First-principles data

| compound | space group | theory | ρλ figure of merit along the worst transport axis [×10⁻¹⁶ Ω m²] |
|---|---|---|---|
| Sr$_2$Cu$_5$Al$_5$ | Amm2, No. 38 | r2SCAN | 25.8 |